DFT results

Ba3Zn4Si4 (#71), neutral interstitial Zn, 33-atom supercell, referenced to the pure elements | r2SCAN meta-GGA | formation energy: 1.29 eV